Calculated properties

Within LC-ωPBE-D3(BJ)/SMD//B3LYP-D4, Y-O bond breaking by HF$_2$⁻(aq) in Y$_2$O$_3$ modeled as an YF$_2$(H$_2$O)-OY(OH)$_2$(H$_2$O) cluster (+3 explicit H₂O, c(etchant) = 1 mol/L, metal first coordinates the entering group, alternative to the most favorable path found) (remark: this method missed its lab check; the metal has fewer neighbors than in many solids, so may react far more easily than its film; the metal may hold too few waters; ωB97M-V's barriers on metals are below measured ones; forms with a further bridge, which can be much lower, were left out) is found to have a Gibbs free energy barrier at 25 °C (largest rise from the reactants or any preceding minimum) of 42.4 kJ/mol.
Within ωB97M-V/C-PCM//B3LYP-D4, Si(NH$_2$)$_3$–NHCH$_3$ + H2O (aqueous Si–N cleavage, SiCN cluster model) (model with 3 extra explicit waters, reacting associatively in pure water) (remark: this method missed its lab check; ωB97M-V's Si-N barriers are far below those from measured etch rates) is found to have a Gibbs free energy barrier at 25 °C (largest rise from the reactants or any preceding minimum) of 72.7 kJ/mol and a decadic logarithm of the Eyring–Polanyi rate per bond in s⁻¹ at 25 °C in neat water of 0.1.
Within ωB97M-V/SMD//B3LYP-D4, the aqueous cleavage of the Si-O bond of Si(C2H5)(OH)2-OSiH3 (a cluster model of a low-k film or a silane's monolayer) by H3PO4 (3 additional explicit water molecules, 1 M etchant, associative pathway, not the lowest path found) (remark: this method missed its lab check) is found to have a Gibbs free energy barrier at 25 °C (largest rise from the reactants or any preceding minimum) of 90.7 kJ/mol.
Within ωB97M-V/SMD//B3LYP-D4, Ge–Si bond cleavage in Ge(OH)$_3$-SiH$_3$ (a cluster model of SiGe) by F⁻ in aqueous solution (microsolvated by 3 extra waters, 1 mol/L etchant, associative route) (remark: this method missed its lab check; ωB97M-V's barriers for Ge and SiGe are far above those from measured etch rates) is found to have a Gibbs free energy barrier at 25 °C (largest rise from the reactants or any preceding minimum) of 140.9 kJ/mol, a log10(k$_{Eyring}$/s⁻¹) per bond at 25 °C with 1 mol/L etchant of -11.9 and a per-bond log_10(k$_{TST}$/L mol⁻¹ s⁻¹) at 25 °C in the dilute limit of -11.9.
the aqueous cleavage of the Si-Si bond of Si(BH3⁻)(SiH3)(OH)-SiH3 (a cluster model of silicon with boron) by OH⁻ (explicit solvation by 3 further H2O, 1 mol dm⁻³ etchant, direct mechanism involving no adduct, as an alternative to the lowest route found) was studied in ωB97M-V/C-PCM//B3LYP-D4 (remark: this method missed its lab check; continuum solvation is poor at so high a charge), where its Gibbs free energy barrier at 25 °C (largest rise from the reactants or any preceding minimum) equals 75.9 kJ/mol.
the aqueous cleavage of the Si-H bond of Si(BH3⁻)(SiH3)(OH)-H (a cluster model of silicon with boron) by HF (3 further explicit waters, etchant at 1 mol/L, an alternative to the lowest path found, dissociative path) was studied in ωB97M-V/SMD//B3LYP-D4 (remark: this method missed its lab check; rough, as a constrained structure stands in for a saddle), where its Gibbs free energy barrier at 25 °C (largest rise from the reactants or any preceding minimum) equals 115.9 kJ/mol.
the aqueous oxidation of the Ge-Si bond of GeH(SiH3)(OH)-SiH3 (a cluster model of SiGe) by peracetic acid (3 further explicit waters, etchant at 1 mol/L, multistep oxidation) was studied in r2SCAN-D4/SMD//B3LYP-D4 (remark: this method missed its lab check; ωB97M-V's barriers for Ge and SiGe are far above those from measured etch rates), where its Gibbs free energy barrier at 25 °C (largest rise from the reactants or any preceding minimum) equals 67.5 kJ/mol and its log10(k$_{Eyring}$/s⁻¹) per bond at 25 °C with 1 mol/L etchant equals 1.0.
the aqueous cleavage of the Si-N bond of SiF3-NHSiH3 (a cluster model of silicon nitride) by HF with H3PO4 (3 further explicit waters, etchant at 1 mol/L, its parts already together, an alternative to the lowest path found, associative path) was studied in r2SCAN-D4/SMD//B3LYP-D4 (remark: this method missed its lab check; rough, as a constrained structure stands in for a saddle; the vibrations don't confirm a saddle; ωB97M-V's Si-N barriers are far below those from measured etch rates), where its Gibbs free energy barrier at 25 °C (largest rise from the reactants or any preceding minimum) equals 51.1 kJ/mol.
Si-Si scission by H$_2$F$_3$⁻(aq) (Si model cluster: SiH(SiH$_3$)$_2$-SiH$_3$) (explicit solvation by 3 further H2O, 1 mol dm⁻³ etchant, direct mechanism involving no adduct, as an alternative to the lowest route found) was studied in r2SCAN-D4/SMD//B3LYP-D4 (remark: this method missed its lab check), where its Gibbs free energy barrier at 25 °C (largest rise from the reactants or any preceding minimum) equals 111.4 kJ/mol.
Within ωB97M-V/SMD//B3LYP-D4, the reaction of H$_3$PO$_4$ with Hf(OH)$_2$F–OHf(OH)$_3$ (model compound for HfO$_2$) that cleaves the Hf–O linkage in aqueous solution (+3 explicit H₂O, c(etchant) = 1 mol/L, metal first coordinates the entering group, alternative to the most favorable path found) (remark: this method missed its lab check; the vibrations don't confirm a saddle; the metal has fewer neighbors than in many solids, so may react far more easily than its film; the metal may hold too few waters; ωB97M-V's barriers on metals are below measured ones; forms with a further bridge, which can be much lower, were left out) is found to have a Gibbs free energy barrier at 25 °C (largest rise from the reactants or any preceding minimum) of 75.3 kJ/mol.
Si-N bond breaking by acid hydrolysis (H$_3$O⁺ in water, Si3N4 cluster model Si(NHSiH$_3$)$_2$F-NHSiH$_3$) (3 additional explicit water molecules, 1 M etchant, associative pathway, not the lowest path found) was studied in DLPNO-CCSD(T)/CBS//B3LYP-D4 plus ωB97M-V/SMD solvation (remark: this method missed its lab check; ωB97M-V's Si-N barriers are far below those from measured etch rates), where its Gibbs free energy barrier at 25 °C (largest rise from the reactants or any preceding minimum) equals 51.4 kJ/mol.
Si-Ge bond breaking by OH⁻(aq) in SiGe modeled as a SiH$_2$(GeH$_3$)-GeH$_3$ cluster (explicit solvation by 3 further H2O, 1 mol dm⁻³ etchant, direct mechanism involving no adduct, as an alternative to the lowest route found) was studied in r2SCAN-D4/SMD//B3LYP-D4 (remark: this method missed its lab check; ωB97M-V's barriers for Ge and SiGe are far above those from measured etch rates), where its Gibbs free energy barrier at 25 °C (largest rise from the reactants or any preceding minimum) equals 56.8 kJ/mol.
Within r2SCAN-D4/SMD//B3LYP-D4, the wet-chemical oxidation of the silicon–germanium bond in SiH(SiH$_3$)$_2$–GeH$_3$ (SiGe cluster model) by aqueous peracetic acid (oxidation by a one-step mechanism, 1 mol dm⁻³ etchant, 3 explicit water molecules added) (remark: this method missed its lab check; ωB97M-V's barriers for Ge and SiGe are far above those from measured etch rates) is found to have a Gibbs free energy barrier at 25 °C (largest rise from the reactants or any preceding minimum) of 84.1 kJ/mol and a log10(k$_{Eyring}$/s⁻¹) per bond at 25 °C with 1 mol/L etchant of -1.9.
Within PBE0-D3(BJ)/SMD//B3LYP-D4, the aqueous oxidation of the Si-Si bond of SiH-Si under the dimer of a nine-atom cage cut from Si(100) and capped with H (a cluster model of silicon) by H2O2 (3 additional explicit water molecules, 1 M etchant, single-step oxidation, alternative to the lowest pathway found) (remark: this method missed its lab check) is found to have a Gibbs free energy barrier at 25 °C (largest rise from the reactants or any preceding minimum) of 114.6 kJ/mol.
the wet-etch step in which liquid water breaks the Si-H bond of the silicon model cluster SiH(SiH$_3$)$_2$-H (pure water, 3 explicit water molecules added, direct adduct-free alternative to the lowest pathway identified) was studied in DLPNO-CCSD(T)/CBS//B3LYP-D4 plus ωB97M-V/SMD solvation (remark: this method missed its lab check), where its Gibbs free energy barrier at 25 °C (largest rise from the reactants or any preceding minimum) equals 146.1 kJ/mol.
the aqueous cleavage of the B-O bond of B(OH)2-OSi(OH)3 (a cluster model of borosilicate glass) by water (helped by H2PO4⁻) (microsolvated by 3 extra waters, 1 mol/L etchant, associative route) was studied in r2SCAN-D4/SMD//B3LYP-D4 (remark: this method missed its lab check), where its Gibbs free energy barrier at 25 °C (largest rise from the reactants or any preceding minimum) equals 19.3 kJ/mol and its log10(k$_{Eyring}$/s⁻¹) per bond at 25 °C with 1 mol/L etchant equals 9.4.
Within PBE0-D3(BJ)/SMD//B3LYP-D4, Ge–O bond cleavage in Ge(OH)$_3$-OSi(OH)$_3$ (a cluster model of SiGe oxide) by aqueous OH⁻ (microsolvated by 3 extra waters, 1 mol/L etchant, associative route) (remark: this method missed its lab check) is found to have a Gibbs free energy barrier at 25 °C (largest rise from the reactants or any preceding minimum) of 26.6 kJ/mol and a log10(k$_{Eyring}$/s⁻¹) per bond at 25 °C with 1 mol/L etchant of 8.1.
the aqueous cleavage of the Sn-O bond of Sn(OH)3-OZn(OH)(H2O)2 (a cluster model of an oxide of In, Ga, Zn or Sn, such as IGZO or ITO) by HF2⁻ (+3 explicit H₂O, c(etchant) = 1 mol/L, metal first coordinates the entering group, alternative to the most favorable path found) was studied in ωB97M-V/C-PCM//B3LYP-D4 (remark: this method missed its lab check; the metal has fewer neighbors than in many solids, so may react far more easily than its film; the metal may hold too few waters; ωB97M-V's barriers on metals are below measured ones; forms with a further bridge, which can be much lower, were left out), where its Gibbs free energy barrier at 25 °C (largest rise from the reactants or any preceding minimum) equals 79.9 kJ/mol.
Within ωB97M-V/SMD//B3LYP-D4, Ge–Si bond cleavage in GeH(OH)$_2$-SiH$_3$ (a cluster model of SiGe) by F⁻ in aqueous solution (microsolvated by 3 extra waters, 1 mol/L etchant, associative route) (remark: this method missed its lab check; ωB97M-V's barriers for Ge and SiGe are far above those from measured etch rates) is found to have a Gibbs free energy barrier at 25 °C (largest rise from the reactants or any preceding minimum) of 131.1 kJ/mol, a log10(k$_{Eyring}$/s⁻¹) per bond at 25 °C with 1 mol/L etchant of -10.2 and a per-bond log_10(k$_{TST}$/L mol⁻¹ s⁻¹) at 25 °C in the dilute limit of -10.2.
Within PBE0-D3(BJ)/SMD//B3LYP-D4, the aqueous cleavage of the Si-Si bond of SiH(SiH3)(OH)-SiH3 (a cluster model of silicon) by HF (3 further explicit waters, etchant at 1 mol/L, associative path) (remark: this method missed its lab check) is found to have a Gibbs free energy barrier at 25 °C (largest rise from the reactants or any preceding minimum) of 89.5 kJ/mol and a log10(k$_{Eyring}$/s⁻¹) per bond at 25 °C with 1 mol/L etchant of -2.9.
Si–Si bond cleavage in the silicon cluster model SiH$_3$-SiH$_3$ by HF in water (microsolvated by 3 extra waters, 1 mol/L etchant, associative route) was studied in r2SCAN-D4/SMD//B3LYP-D4 (remark: this method missed its lab check), where its Gibbs free energy barrier at 25 °C (largest rise from the reactants or any preceding minimum) equals 104.2 kJ/mol and its log10(k$_{Eyring}$/s⁻¹) per bond at 25 °C with 1 mol/L etchant equals -5.5.
the H$_3$PO$_4$-assisted Si-N hydrolysis step in aqueous etching of SiCN (modeled by the Si(NH$_2$)$_3$-NHCH$_3$ cluster) (microsolvated by 3 extra waters, 1 mol/L etchant, associative route) was studied in ωB97M-V/SMD//B3LYP-D4 (remark: this method missed its lab check; probably overstates the barrier, as another protonated group would leave first; another path, with a much lower barrier, may be taken instead; ωB97M-V's Si-N barriers are far below those from measured etch rates), where its Gibbs free energy barrier at 25 °C (largest rise from the reactants or any preceding minimum) equals 43.9 kJ/mol and its log10(k$_{Eyring}$/s⁻¹) per bond at 25 °C with 1 mol/L etchant equals 5.1.
the aqueous cleavage of the Ge-H bond of Ge(GeH3)3-H (a cluster model of germanium) by HF2⁻ (3 further explicit waters, etchant at 1 mol/L, direct path with no adduct) was studied in LC-ωPBE-D3(BJ)/SMD//B3LYP-D4 (remark: this method missed its lab check; ωB97M-V's barriers for Ge and SiGe are far above those from measured etch rates), where its Gibbs free energy barrier at 25 °C (largest rise from the reactants or any preceding minimum) equals 143.2 kJ/mol and its log10(k$_{Eyring}$/s⁻¹) per bond at 25 °C with 1 mol/L etchant equals -12.3.
the aqueous oxidation of the Ga-As bond of Ga(OH)2(H2O)-AsH2 (a cluster model of GaAs) by H2O2 (2 further explicit waters, etchant at 1 mol/L, an alternative to the lowest path found, multistep oxidation) was studied in r2SCAN-D4/SMD//B3LYP-D4 (remark: this method missed its lab check; the metal has fewer neighbors than in many solids, so may react far more easily than its film; the metal may hold too few waters; ωB97M-V's barriers on metals are below measured ones), where its Gibbs free energy barrier at 25 °C (largest rise from the reactants or any preceding minimum) equals 63.0 kJ/mol.